Crystal	Symmetry	Case	Functional	Remark	Near-Fermi-level density of states (DOS, window half-width ≈ 0.4 eV) [states/eV per atom]
GaY4TeSe2	P2/m	neutral Ga on the Te site (Ga_Te), supercell size: 32 atoms	DFT (LDA)	-	0.404
L12 TiIr3	Pm-3m	Zr substituting for Ti, 1 in 8	DFT-PBEsol	-	0.726
TiWSi3C5	P3m1	N substitutional on C (N_C) (next to 1 Si and 3 Ti), 1 in every 20 substituted	DFT-PBEsol	doubtful: the cells may differ in a second way, such as a distortion that only some of them made, so their differences needn't come from the stated change	0.302
PdIn	Pm-3m	-	optB86b-vdW	-	0.377
TaMoCN	P3m1	-	TPSS	-	0.317
WAlN2 (tungsten aluminum nitride)	P3m1	neutral W on the Al site (W_Al) (site 1 of 2), supercell size: 32 atoms	hybrid DFT (HSE06)	-	0.149
Ni2CuAl intermetallic	I4/mmm	Ga substitutional on Al (Ga_Al), 1 in every 8 substituted	DFT-PBEsol	-	0.407
Hf5ZrVN7	R3m	-	GAM	not the ground state; doubtful	0.422